{"compound": "amorphous MoO₃, OH coverage 4.1 nm⁻² (native MoOx model)", "system": "reaction AcOH → OAc* + H* (by O-H scission; AcOH = acetic acid), 1.46 nm² cell, gas at 10 Pa", "method": "transition-state theory on optB88-vdW//r2SCAN+rVV10", "remark": "r2SCAN+rVV10 missed its lab check on sticking probabilities; a lower path may exist; one patch of a glass that a learned potential made; with estimated vibrations", "log10 of the forward rate constant from the adsorbed state (s⁻¹) at 250 °C": 6.3}
{"compound": "a-WO₃ surface (4.1 OH nm⁻²) representing the native oxide of tungsten", "system": "reaction Hf(OtBu)4 → Hf(OtBu)3* + OtBu* (Hf(OtBu)4 = tetrakis(tert-butoxo)hafnium), 1.46 nm² cell, gas at 10 Pa", "method": "transition-state theory on HSE06-D3(BJ)//r2SCAN+rVV10", "remark": "r2SCAN+rVV10 missed its lab check on sticking probabilities; a higher saddle may lie on the way; one patch of a glass that a learned potential made; with estimated vibrations", "log10 of the forward rate constant from the adsorbed state (s⁻¹) at 250 °C": 11.1}
{"compound": "amorphous Ta₂O₅ with 4.7×10¹⁴ OH/cm²", "system": "reaction O-[C5H13O2Si]* + Ru(EtCp)2 → O-Ru(EtCp)* + [C5H13O2Si]EtCp (Ru(EtCp)2 = bis(ethylcyclopentadienyl)ruthenium) at a full inhibitor layer of trimethoxy(propyl)silane (bound by Si(nPr)(OMe)3 + H* → SiC5H13O2* + CH4O; 1.6 per nm²), less one molecule per cell,, 1.27 nm² cell, gas at 10 Pa", "method": "transition-state theory on optB88-vdW//r2SCAN+rVV10", "remark": "not checked against measurements; from a constrained structure, not a true saddle; one patch of a glass that a learned potential made; the slab has a lower form; with estimated vibrations", "log10 of the forward rate constant from the adsorbed state (s⁻¹) at 250 °C": -39.2}
{"compound": "bare Ru(0001)", "system": "reaction [C3H8N]* + Hf(NMe2)4 → NMe2* + [C3H8N]Hf(NMe2)3* (Hf(NMe2)4 = tetrakis(dimethylamido)hafnium) at a full inhibitor layer of trimethylamine (bound by NMe3 → C3H8N* + ½ H2; 3.2 per nm²), less one molecule per cell,, 1.57 nm² cell, gas at 10 Pa", "method": "transition-state theory on optB88-vdW//r2SCAN+rVV10", "remark": "not checked against measurements; from a constrained structure, not a true saddle; with estimated vibrations", "log10 of the forward rate constant from the adsorbed state (s⁻¹) at 250 °C": -0.8}
{"compound": "amorphous Al2O3 with 7.2 OH per nm²", "system": "reaction O-H* + Mo(PhEt)2 → O-Mo(PhEt)(PhEt·H)* (Mo(PhEt)2 = bis(ethylbenzene)molybdenum) at a full inhibitor layer of ethanol (bound by EtOH + OH* → C2H5O* + H2O; 5.4 per nm²), 1.11 nm² cell, gas at 10 Pa", "method": "transition-state theory on optB88-vdW//r2SCAN+rVV10", "remark": "not checked against measurements; a spectator ligand has slipped on or left its metal; crowded by its periodic images; from a constrained structure, not a true saddle; one patch of a glass that a learned potential made; the slab has a lower form; with estimated vibrations", "log10 of the forward rate constant from the adsorbed state (s⁻¹) at 250 °C": -19.3}
{"compound": "hydroxylated monoclinic ZrO2(-111), with 4.5 bridging OH per nm²", "system": "reaction O-[C3H9Si]* + MoO2Cl2 → O-MoO2Cl* + [C3H9Si]Cl at a full inhibitor layer of (dimethylamino)trimethylsilane (bound by SiMe3(NMe2) + H* → SiC3H9* + C2H7N; 3.0 per nm²), less one molecule per cell,, 1.33 nm² cell, gas at 10 Pa", "method": "transition-state theory on HSE06-D3(BJ)//r2SCAN+rVV10", "remark": "not checked against measurements; with estimated vibrations", "log10 of the forward rate constant from the adsorbed state (s⁻¹) at 400 °C": 0.7}
{"compound": "β-Si₃N₄(0001) with surface group densities of 6.0 nm⁻² (OH) and 6.0 nm⁻² (NH)", "system": "reaction MoO2Br2 → MoO2Br2(HO)* (in which the surface's Si-O bond parts, with what it took from the surface in brackets), 1.50 nm² cell, gas at 10 Pa", "method": "transition-state theory on rev-vdW-DF2//r2SCAN+rVV10", "remark": "this method missed its lab check on sticking probabilities; the slab has a lower form; with estimated vibrations", "log10 of the forward rate constant from the adsorbed state (s⁻¹) at 250 °C": -0.5}
{"compound": "amorphous SiO₂ after drying, with exposed, strained Si and a free OH coverage of 1.4 per nm²", "system": "reaction Ru(tmm)(CO)3 → Ru(tmm)(CO)2* + CO (Ru(tmm)(CO)3 = tricarbonyl(trimethylenemethane)ruthenium), 1.45 nm² cell, gas at 10 Pa", "method": "transition-state theory on ωB97M-V//r2SCAN+rVV10", "remark": "r2SCAN+rVV10 missed its lab check on sticking probabilities; a lower path may exist; one patch of a glass that a learned potential made; the slab has a lower form; with estimated vibrations", "log10 of the forward rate constant from the adsorbed state (s⁻¹) at 250 °C": -3.5}
{"compound": "clean Cu(111)", "system": "reaction Hf(NMe2)4 → Hf(NMe2)3* + NMe2* (Hf(NMe2)4 = tetrakis(dimethylamido)hafnium) at a full inhibitor layer of CF3COOH (bound by CF3COOH → C2O2F3* + ½ H2; 6.1 per nm²), 1.48 nm² cell, gas at 10 Pa", "method": "transition-state theory on optB88-vdW//r2SCAN+rVV10", "remark": "not checked against measurements; a lower path may exist; from a constrained structure, not a true saddle; the adsorbed precursor is ionized, so this holds only at about one per cell; the inhibitors move aside, over an unknown barrier; with estimated vibrations", "log10 of the forward rate constant from the adsorbed state (s⁻¹) at 250 °C": -37.5}
{"compound": "clean Pt(111)", "system": "reaction RuCpEt(CO)2 → Ru(C5H5)Et(CO)* + CO* (RuCpEt(CO)2 = dicarbonyl(cyclopentadienyl)(ethyl)ruthenium), 1.07 nm² cell, gas at 10 Pa", "method": "transition-state theory on optB88-vdW//r2SCAN+rVV10", "remark": "r2SCAN+rVV10 missed its lab check on sticking probabilities; its electronic state is in doubt", "log10 of the forward rate constant from the adsorbed state (s⁻¹) at 250 °C": 8.9}
{"compound": "clean W(110)", "system": "reaction Hf(NEtMe)4 → Hf(NEtMe)3* + NEtMe* (Hf(NEtMe)4 = tetrakis(ethylmethylamido)hafnium) at a full inhibitor layer of butanal (bound by butanal → C4H7O* + ½ H2; 4.0 per nm²), 1.48 nm² cell, gas at 10 Pa", "method": "transition-state theory on rev-vdW-DF2//r2SCAN+rVV10", "remark": "not checked against measurements; from a constrained structure, not a true saddle; the inhibitors move aside, over an unknown barrier; with estimated vibrations", "log10 of the forward rate constant from the adsorbed state (s⁻¹) at 250 °C": -31.4}
{"compound": "amorphous HfO2 with 6.7 OH per nm²", "system": "reaction MoCl5 → MoCl4* + Cl* at a full inhibitor layer of 3-hexyne (bound by hexyne + H* → C6H11*; 2.5 per nm²), 1.19 nm² cell, gas at 10 Pa", "method": "transition-state theory on rev-vdW-DF2//r2SCAN+rVV10", "remark": "not checked against measurements; an unconfirmed saddle; includes a rearrangement of the surface; one patch of a glass that a learned potential made; the adsorbed precursor is ionized, so this holds only at about one per cell; with estimated vibrations", "log10 of the forward rate constant from the adsorbed state (s⁻¹) at 400 °C": 3.6}
{"compound": "amorphous TiO2 with 4.1 OH per nm²", "system": "reaction O-H* + MoCp2H2 → O-MoH2(C5H5)* + CpH (MoCp2H2 = bis(cyclopentadienyl)dihydridomolybdenum), 1.46 nm² cell, gas at 10 Pa", "method": "transition-state theory on rev-vdW-DF2//r2SCAN+rVV10", "remark": "this method missed its lab check on sticking probabilities; a lower path may exist; one patch of a glass that a learned potential made; with estimated vibrations", "log10 of the forward rate constant from the adsorbed state (s⁻¹) at 250 °C": -1.6}
{"compound": "clean TiN(100) surface", "system": "reaction [C5H9O2]* + Ru(tmm)(CO)3 → [C5H9O2]Ru(tmm)(CO)2* + CO (Ru(tmm)(CO)3 = tricarbonyl(trimethylenemethane)ruthenium) at a full inhibitor layer of pivalic acid (bound by tBuCOOH → C5H9O2* + ½ H2; 3.9 per nm²), 1.78 nm² cell, gas at 10 Pa", "method": "transition-state theory on optB88-vdW//r2SCAN+rVV10", "remark": "not checked against measurements; from a constrained structure, not a true saddle; its electronic state is in doubt; the reference layer relaxed to a lower form; with estimated vibrations", "log10 of the forward rate constant from the adsorbed state (s⁻¹) at 250 °C": -75.4}
{"compound": "amorphous InGaZnO₄ with 6.9×10¹⁴ OH/cm²", "system": "reaction O-[C3H9Si]* + HfCl4 → O-HfCl3* + [C3H9Si]Cl at a full inhibitor layer of (dimethylamino)trimethylsilane (bound by SiMe3(NMe2) + H* → SiC3H9* + C2H7N; 3.4 per nm²), less one molecule per cell,, 1.16 nm² cell, gas at 10 Pa", "method": "transition-state theory on rev-vdW-DF2//r2SCAN+rVV10", "remark": "not checked against measurements; one patch of a glass that a learned potential made; the slab has a lower form; with estimated vibrations", "log10 of the forward rate constant from the adsorbed state (s⁻¹) at 250 °C": 0.4}
{"compound": "Si(100)-(2×1):H with one H per dimer atom", "system": "reaction Si-H* + SiHCl3 → Si-SiHCl2* + HCl, 1.18 nm² cell, gas at 10 Pa", "method": "transition-state theory on rev-vdW-DF2//r2SCAN+rVV10", "remark": "this method missed its lab check on sticking probabilities; with estimated vibrations", "log10 of the forward rate constant from the adsorbed state (s⁻¹) at 250 °C": -4.3}